Calculated properties

[HSE06@PBE] Ba2CaB2O6 (C2/m), (100) surface, 8.4 Å film: calculated direct band gap = 4.487 eV
[SevenNet-l3i5 (machine-learned potential)] Sc2GaAlO6 (Cm), point defect V_Sc^0 (6-fold site), 30-atom cell, from the pure elements: ΔE_f = 10.9 eV